Zr₃NiAl₃Ge₂ in P-62m by DFT (r2SCAN) → mean imaginary part of the interband dielectric function from 800 to 2500 nm 29